{"compound": "Cd2Zn2SeTe3", "space_group": "Cm", "method": "AM05", "directional harmonic mean hole mass ⟨1/m_h*⟩⁻¹ [mₑ]": 0.165}
{"compound": "ZrRuNiAl", "space_group": "F-43m", "method": "GGA-PBEsol", "lowest optical-branch frequency at the BZ center (negative for an imaginary mode) [cm-1]": 171.0}
{"compound": "MnFeNi10", "space_group": "C2/m", "method": "MACE-MPA-0 (machine-learned potential)", "V/N [Å3/atom]": 11.2}
{"compound": "magnesium metastannate", "space_group": "Cmcm", "method": "r²SCAN", "V/N [Å3/atom]": 10.8}
{"compound": "Al3GaPAsSb2", "space_group": "Amm2", "method": "PBEsol+D3(BJ)-ATM", "lowest optical-branch frequency at the BZ center (negative for an imaginary mode) [cm-1]": 47.06}
{"compound": "LaCuO2", "space_group": "C2/m", "observed": "LaCuO2 (delafossite, R-3m): bulk modulus = 154 GPa (powder, 298 K, 3rd-order Birch-Murnaghan fit, high-pressure XRD)", "method": "GGA-PBEsol", "bulk modulus K [GPa]": 110}
{"compound": "Li2MgGeSe4", "space_group": "I-4", "method": "r²SCAN", "effective mass of electrons [mₑ]": 0.69}
{"compound": "ZrTiMo2N2", "space_group": "Pm", "method": "HISS", "calculated band gap [eV]": 0.00}
{"compound": "KNa2CuO2", "space_group": "I4/mmm", "method": "WC", "V/N [Å3/atom]": 16.3}
{"compound": "Na2CdSnS4", "space_group": "I-4", "method": "r2SCAN+D3(BJ)-ATM", "ε_s": 7.3}
{"compound": "BeZnSe2", "space_group": "P-4m2", "system": "+1% uniaxial strain along [001]", "method": "SOGGA", "elastic strain energy [meV/atom]": 0.386, "σ (uniaxial, tension positive) [GPa]": 0.711}
{"compound": "AuCoP", "space_group": "P4/nmm", "method": "LDA", "V/N [Å3/atom]": 13.3}